Simulation summary

Crystal  Space group  Theory  net magnetization [Bohr magnetons per atom]
Mg2SiS4  Fd-3m  r2SCAN+rVV10  0.00
LiThCu2P2  P-3m1  r2SCAN  0.00
monoclinic HfTe₃ (hafnium tritelluride)  P2₁/m, #11  r2SCAN+rVV10  0.00
monoclinic Hg(BF₄)F  C2/c, #15  r2SCAN  0.00
monoclinic CsBaP₇  P2₁/m, #11  r2SCAN+rVV10  0.00
tetragonal ThNI (thorium nitride iodide)  P4/nmm, #129  r2SCAN+rVV10  0.00
rock-salt VC  Fm-3m  r2SCAN  0.00
tetragonal ThRhSb₂  P4/nmm, #129  PBEsol  0.00
cubic Ba₂AlSbO₆  Fm-3m, #225  r2SCAN  0.00
tetragonal KPt₂Ge₂  I4/mmm, #139  PBE  0.00
SnSiS3  C2/c  r2SCAN+rVV10  0.00
La2O2(CN2)  Fmmm  r2SCAN  0.00
tetragonal ordered NbGe₀.₅Si₀.₅Sb  P-4m2, #115  r2SCAN+rVV10  0.00
ScInS2  P63/mmc  r2SCAN+rVV10  0.00
trigonal Zn₃WCl₁₂  P-31m, #162  rev-vdW-DF2  0.00
breithauptite (nickel antimonide)  -  r2SCAN  0.00